{"compound": "HfTi₂CN₂", "space_group": "P3m1, trigonal", "method": "DFT (r2SCAN)", "density [g cm⁻³]": 8.297, "mean NN distance [Å]": 2.166, "a-axis length [Å]": 3.104, "length of lattice vector c [Å]": 7.539, "⟨d⟩ from the Ti site to its 6 NNs [Å]": 2.165}